Simulation summary

Task: estimate the DD-PBE0 on HSE06 geometries result for Na_In in bixbyite In₂O₃ (Ia3̄) (charge -1, spin 1/2, on the In site with 6 O at a mean 2.18 Å, about C1 symmetry, nucleus: O with 4 In at 2.17 to 2.24 Å, 2.68 Å from the atom with the most spin) (remark: this charge is never the stable one).
Answer: ¹⁷O A_iso -5.44 MHz, anisotropic ¹⁷O hyperfine coupling constant b (A∥ = a + 2b) -12.1 MHz, ¹⁷O NQCC -1.97 MHz and N↑ − N↓ in the atom's Voronoi cell 0.067 electrons

Q: What does PBE0-D3(BJ)//ωB97X-D3(BJ) give for dissociative electron attachment to gas-phase YCl₃(AsH₃) producing YCl₃⁻ and AsH₃ (remark: not checked against measurements)?
A: The thermochemical threshold at 0 K is -0.79 eV.

Q: What does HSE06 give for Al on Si's site in α-quartz SiO2 (P3221) (charge +1, spin 1, about C2 symmetry, nucleus: Si with 4 O at 1.60 to 1.61 Å, 3.73 Å from the atom with the most spin, mean of 2 alike) (remark: HSE06, which gave the structure, may spread the hole too far)?
A: The N↑ − N↓ in the atom's Voronoi cell is -0.001 electrons and the spin-up minus spin-down p occupation in the atom's PAW sphere is -0.001 electrons.

Q: What does scalar-relativistic r2SCAN give for an isolated pair of neutral Y and Cs atoms (lowest electronic state found, spin-unrestricted)?
A: The N↑ − N↓ at 1.8 Å separation is 2, the N↑ − N↓ at 2 Å separation is 2, the N↑ − N↓ at 2.2 Å separation is 2, the N↑ − N↓ at 2.4 Å separation is 2, the N↑ − N↓ at 2.6 Å separation is 2 and the N↑ − N↓ at 2.8 Å separation is 2.

Task: estimate the r2SCAN with HSE06 band edges result for Clᵢ in B-Ta₂O₅ (in the growth that favours it most, with chemical potentials relative to the elements of -1.2 eV for Cl) (remark: a lower state may be missing; not checked against measurements).
Answer: formation energy in the +1 charge state with the Fermi level at the valence band maximum 2.11 eV, formation energy in the 0 charge state with the Fermi level at the valence band maximum 5.38 eV, formation energy in the -1 charge state with the Fermi level at the valence band maximum 7.55 eV and ΔH_f (E_F = E_VBM + E_g/2) 4.48 eV

Task: estimate the r2SCAN result for an O vacancy near the interface of amorphous SiO2 on amorphous InGaZnO4 (0.8 Å into the amorphous InGaZnO4 from interface 1, total charge +2, reaction: among the atoms of H in the O vacancy + H on a nearby anion, a step that breaks In-O, Zn-O, Zn-O, O-H and Si-H and forms Ga-O, In-O, Zn-O, O-H and Si-H) (remark: one path at one site in one model; a more direct path may be much lower; more than one step, with one saddle converged; the reactants have a lower arrangement; only H's modes are counted; not checked against measurements).
Answer: zero-point energy of the transition state minus that of the reactant state, with hydrogen -0.008 eV, ZPE correction to E_a,fwd with D in place of H -0.006 eV, ZPVE correction to the reverse reaction barrier with H -0.015 eV, ΔZPE‡_rev (D) -0.010 eV, zero-point vibrational energy (ZPVE) correction to the energy of reaction, with H 0.006 eV and ΔE_ZPE (reaction, D) 0.005 eV

Task: estimate the a collision-limit estimate on ωB97M(2)//PBE0-D3(BJ) result for the gas-phase reaction RhCl → Rh + Cl (remark: not checked against measurements; spin-orbit coupling is treated only roughly; a ground state's spin is unsure).
Answer: log₁₀ of the upper-bound high-pressure-limit rate coefficient in s⁻¹ at 200 °C -26.1, log₁₀ of the upper-bound high-pressure-limit rate coefficient in s⁻¹ at 300 °C -19.0 and log₁₀ of the upper-bound high-pressure-limit rate coefficient in s⁻¹ at 400 °C -14.0

Task: estimate the r2SCAN ΔSCF on r2SCAN+rVV10 geometries result for a surface Ru atom (bonded to H, 6 Al and 4 Ru, and to Cl of the adsorbate; 0.1 Å above the adsorbate-free surface's top heavy atom) beside reacted HCl (split into Cl (on Al and Ru) and H (on Ru)) on bare RuAl(110) surface (coverage 1.00 per nm²) (remark: its lab check passed, but had no case like this; its calibration, in a metal, may not carry over; other products may be lower).
Answer: binding energy E_b of the ruthenium 3d5/2 level with respect to the Fermi energy after calibration to one experimental line 278.79 eV

Task: estimate the PBE0-D3(BJ)//ωB97X-D3(BJ) result for gaseous Ru(PhEt) (name: (ethylbenzene)ruthenium) (remark: the singlet is spin-contaminated, so the true gap is probably about twice this).
Answer: electronic energy difference (singlet minus triplet) 0.35 eV

Task: estimate the r2SCAN-D4//ωB97X-D3(BJ) result for the gas-phase dissociative ionization e⁻ + V(OH)3 → V(OH)2⁺ + OH + 2 e⁻ (remark: not checked against measurements).
Answer: thermochemical threshold at 0 K 11.74 eV

Task: estimate the rev-vdW-DF2 result for *H₂O → *OH + *H on Rh(111) predosed with oxygen to 11.9 atoms nm⁻² (1.01 nm² cell).
Answer: length of the breaking O-H bond in the transition state 1.67 angstrom, magnitude of the TS imaginary frequency with the slab atoms held fixed 529 cm^-1, net adsorbate charge at the transition state from Bader analysis -0.24 e and ZPE correction to E_a,fwd -0.20 eV

Q: What does optB88-vdW//r2SCAN+rVV10 give for the reaction [C2H3O2]* + MoCl5 → Cl* + [C2H3O2]MoCl4* at a full inhibitor layer of acetic acid (bound by AcOH + OH* → C2H3O2* + H2O; 4.5 per nm²), less one molecule per cell, on hydroxylated monoclinic ZrO2(-111), with 4.5 bridging OH per nm² (1.33 nm² cell) (remark: not checked against measurements; in the adsorbed product the ligand only bridges to the surface)?
A: The reaction energy from the separated reactants to the adsorbed products is -1.21 eV.

Task: estimate the r2SCAN+rVV10 result for an F atom (bonded to S, and to Hf of the surface) of intact adsorbed SF6 on OH-terminated m-HfO₂(1̄11) (terminal OH: 2.3 nm⁻², bridging OH: 2.3 nm⁻²) (coverage 0.76 per nm²).
Answer: internuclear distance of the fluorine-sulfur bond 1.60 angstrom, d(F–Hf_surf) 2.59 angstrom and perpendicular height above the outermost heavy atom of the adsorbate-free substrate 0.6 angstrom

Task: estimate the HISS result for interstitial O in amorphous In-Zn oxide (In:Zn = 2:1) (at a site where it rests at charge 0 as a peroxide ion, with O bonded to In at 2.21 Å, In at 2.27 Å, In at 2.27 Å, and O bonded to In at 2.09 Å, In at 2.36 Å, In at 2.64 Å) (remark: a learned potential made the glass; not checked against measurements, and a related check on crystals missed; one site in one model).
Answer: charge-state transition level (2−/0) under the CBM 1.11 eV and charge-state transition level (2−/0) referenced to the VBM 1.72 eV

Task: estimate the r2SCAN result for 1T-HfTe₂ (P3̄m1) (r2SCAN structure) (remark: without dispersion, so weakly bound layers or chains may lie too far apart; its Fermi surface is small, so slight doping could change this greatly; it has a gap, or nearly one, in some functional, so may be no metal; the lattice has imaginary phonons at 295 K in one or more functionals).
Answer: G/A (ballistic) across (0001) 0.0103 ×10¹⁵ S/m², G/A (ballistic) across (101̄0) 0.0291 ×10¹⁵ S/m², G/A (ballistic) across (112̄0) 0.0293 ×10¹⁵ S/m² and G/A (ballistic) across (101̄1) 0.0268 ×10¹⁵ S/m²

Task: estimate the r2SCAN+rVV10 result for single K adatom on freestanding single-layer h-BN with an B-centred tetravacancy (central B and its three neighbours removed) (at the transition state for passing through).
Answer: distortion energy of the sheet 0.80 eV